## amorphous In-Ga-Zn oxide (In:Ga:Zn = 2:1:3), O atom (bonded to 1 In and 3 Zn; 2.57 Å from the defect) at two interstitial H from a split H2 (charge 0; as one H on metal and a hydroxyl; the metals nearest to either H are Zn at 1.7 Å, Zn at 1.8 Å, Zn at 2.2 Å, In at 2.6 Å and In at 2.8 Å)
r²SCAN results
remark: not checked against measurements; a learned potential made the glass; with the core hole its sign may differ
initial-state O 1s binding-energy shift (relative to its element's mean in the defect-free film): 0.20 eV
initial-state O 1s binding-energy shift (relative to the same atom without the defect): 0.10 eV

## amorphous oxide with a metal composition of In:Ga:Zn = 1:4:1, O atom (bonded to 3 Ga and 1 Zn; 2.91 Å from the defect) at interstitial H (charge -1; as a hydroxyl; nearest metals Ga at 2.3 Å, Ga at 2.5 Å, Ga at 2.5 Å, Ga at 2.9 Å and In at 3.3 Å)
r²SCAN results
remark: not checked against measurements; a learned potential made the glass; metals trap two of the electrons, and in HSE06 such forms are almost never as stable as charge +1; includes a lasting rearrangement of the glass; without the cell's charged background, about 0.2 eV higher per unit of positive charge; with the core hole its sign may differ
initial-state O 1s binding-energy shift (relative to its element's mean in the defect-free film): 0.53 eV
initial-state O 1s binding-energy shift (relative to the same atom without the defect): 0.19 eV

## a-InZnO (In:Zn = 1:5), O atom (bonded to 4 Zn; 3.89 Å from the defect) at interstitial H (charge -1; as a hydroxyl; nearest metals Zn at 2.4 Å, Zn at 2.5 Å, Zn at 2.7 Å, Zn at 2.8 Å and In at 2.8 Å)
r²SCAN results
remark: not checked against measurements; a learned potential made the glass; it may ionize in a larger cell; metals trap two of the electrons, and in HSE06 such forms are almost never as stable as charge +1; includes a lasting rearrangement of the glass; without the cell's charged background, about 0.2 eV higher per unit of positive charge; with the core hole its sign may differ
initial-state O 1s binding-energy shift (relative to its element's mean in the defect-free film): -0.01 eV
initial-state O 1s binding-energy shift (relative to the same atom without the defect): 0.15 eV

## amorphous oxide with a metal composition of In:Ga:Zn = 3:1:1, O atom (of a hydroxyl; neighbours Ga at 2.16 Å (which has 5 O), In at 2.20 Å (6 O), In at 2.20 Å (6 O); H at 0.969 Å; 0.97 Å from the defect) at an O vacancy holding two H (charge +2; as one H on metal and a hydroxyl; the missing O was bonded to 4 In; nearest metals In at 2.1 Å, In at 2.5 Å, In at 2.6 Å, In at 3.1 Å and In at 3.7 Å)
r²SCAN results
remark: not checked against measurements; a learned potential made the glass; without the cell's charged background, about 0.2 eV higher per unit of positive charge; with the core hole its sign may differ
initial-state O 1s binding-energy shift (relative to its element's mean in the defect-free film): 1.09 eV
initial-state O 1s binding-energy shift (relative to the same atom without the defect): 1.02 eV

## amorphous oxide with a metal composition of In:Ga:Zn = 3:2:1, O atom (bonded to 2 In, 1 Ga and 1 Zn; 3.68 Å from the defect) at interstitial H (charge +1; as a hydroxyl; nearest metals Zn at 2.4 Å, In at 2.5 Å, Zn at 2.5 Å, Ga at 2.6 Å and Zn at 2.7 Å)
r²SCAN results
remark: not checked against measurements; a learned potential made the glass; without the cell's charged background, about 0.2 eV higher per unit of positive charge; with the core hole its sign may differ
initial-state O 1s binding-energy shift (relative to its element's mean in the defect-free film): 0.84 eV
initial-state O 1s binding-energy shift (relative to the same atom without the defect): 0.15 eV

## amorphous In-Ga oxide (In:Ga = 2:1), O atom (bonded to 2 In and 1 Ga; 3.92 Å from the defect) at an O vacancy holding one H (charge +1; as H on metal; the missing O was bonded to 4 In; nearest metals In at 2.1 Å, In at 2.1 Å, In at 2.4 Å, In at 2.5 Å and Ga at 3.4 Å)
r²SCAN results
remark: not checked against measurements; a learned potential made the glass; without the cell's charged background, about 0.2 eV higher per unit of positive charge; with the core hole its sign may differ
initial-state O 1s binding-energy shift (relative to its element's mean in the defect-free film): 0.32 eV
initial-state O 1s binding-energy shift (relative to the same atom without the defect): -0.01 eV

## a-InGaO (In:Ga = 1:2), O atom (bonded to 2 In and 1 Ga; 3.79 Å from the defect) at an O vacancy holding one H (charge +1; as H on metal; the missing O was bonded to 3 Ga; nearest metals Ga at 1.6 Å, Ga at 2.8 Å, Ga at 2.9 Å, In at 3.1 Å and Ga at 3.5 Å)
r²SCAN results
remark: not checked against measurements; a learned potential made the glass; without the cell's charged background, about 0.2 eV higher per unit of positive charge; with the core hole its sign may differ
initial-state O 1s binding-energy shift (relative to its element's mean in the defect-free film): -0.21 eV
initial-state O 1s binding-energy shift (relative to the same atom without the defect): -0.05 eV

## a-GaZnO (Ga:Zn = 1:2), O atom (bonded to 4 Zn; 2.63 Å from the defect) at an O vacancy holding two H (charge 0; as two H on metals; the missing O was bonded to 1 Ga and 3 Zn; nearest metals Ga at 1.7 Å, Zn at 2.2 Å, Zn at 2.4 Å, Zn at 2.5 Å and Zn at 3.3 Å)
r²SCAN results
remark: not checked against measurements; a learned potential made the glass; includes a lasting rearrangement of the glass; with the core hole its sign may differ
initial-state O 1s binding-energy shift (relative to its element's mean in the defect-free film): -0.32 eV
initial-state O 1s binding-energy shift (relative to the same atom without the defect): 0.38 eV